First-principles data

Within transition-state theory on r²SCAN+rVV10 (no better than guessing on published processes), the initial uptake of bis(cyclopentadienyl)ruthenium after the inhibitor bis(dimethylamino)dimethylsilane (100 Pa; a full layer wherever it stays) on bare Cu(111) vs. methylated amorphous SiO2 standing in for SiOCH, σ(Si-CH3) = 2.8 nm⁻², σ(OH) = 1.4 nm⁻² (under 10 Pa of precursor) (remark: this method missed its lab check on sticking probabilities; first steps on ideal surfaces, not a film's selectivity; one patch of a glass that a learned potential made; the slab may have a lower form; this approach missed its lab check on selectivity; uptake on Cu(111) may be too high) is found to have a log10 of the uptake rate on Cu(111) over that on SiOCH (150 °C) of 24.7, a log10 of the uptake rate on Cu(111) over that on SiOCH (250 °C) of 19.2 and a log10 of the uptake rate on Cu(111) over that on SiOCH (350 °C) of 15.5.